| formula | space group | theory | remark | highest phonon wavenumber at q = 0 (without LO–TO splitting) [1/cm] |
|---|---|---|---|---|
| AgZnAsO<sub>4</sub> | #82 | PBEsol | without LO-TO splitting | 791 |
| Cu<sub>2</sub>SnTe<sub>3</sub> | #44 | PBEsol | without LO-TO splitting | 184 |